{"formula": "α-cristobalite SiO2(101) with 4.9 F per nm²", "case": "surface O atom (bonded to Si, and to O of the adsorbate; 2.5 Å below the adsorbate-free surface's top heavy atom) beside adsorbed atomic O, coverage 0.61 per nm²", "xc": "r²SCAN on r²SCAN+rVV10 geometries", "remark": "a bond of the surface opens; less sure, as electrons probably drifted into a level that the hole pulls down", "Bader charge of O (with the core hole, counting its charge) [e]": -0.45}
{"formula": "monoclinic hafnium oxide", "sg": "No. 14", "case": "(O_i–H_i) defect complex, charge +1, on the O site with 3 Hf at 2.04 to 2.14 Å, atom: O with 1 O at 1.50 Å and 3 Hf at 2.20 to 2.21 Å, bonded to the defect's own O", "xc": "r2SCAN meta-GGA", "Bader charge of O (ground state) [e]": -0.71, "change in the Bader charge of O (from the perfect crystal) [e]": 0.58}